Simulation summary

compound & symmetry & system & method & surface energy [J/m2] \\
\hline
LiDySn & P6_3mc & (10-10)-oriented surface, outermost layer 2 Dy, subsurface Li2Sn2 & r²SCAN & 1.3 \\
Sc4S3 & Cmmm & (110)-oriented surface, outermost layer a half layer of S, subsurface 2 Sc & r²SCAN & 1.4 \\
Ba6SrZr(BO3)6 & R-3 & (11-20) surface, ending in half a plane of Ba2O2 over Ba & r²SCAN & 0.8 \\
Nb2(PO4)3 & C2/c & (001)-oriented surface, outermost layer NbO2, subsurface O & r²SCAN & 1.3 \\
BaCuV2O7 & Pnma & (101) surface, ending in 2 O over Cu, V, 2 O and 2 O & r²SCAN & 0.6 \\
Y2Rh3Ge5 & Ibam & (101)-oriented surface, outermost layer Rh, subsurface Ge & r²SCAN & 1.1 \\
La3Pt4Ga2 & C2/m & (010)-oriented surface, outermost layer La3Pt4Ga2, subsurface La3Pt4Ga2 & r²SCAN & 1.2 \\
Ba2MgBi2 & Cmc2_1 & (100)-oriented surface, outermost layer Ba2MgBi2, subsurface Ba2MgBi2 & r2SCAN+rVV10 & 0.8 \\